First-principles data

Q: What does PBEsol give for Ge incorporated on the As sublattice (GeAs) in cubic gallium arsenide (charge state -1)?
A: The on-site force constant of Ge (in any direction) is 11.8 eV/Å².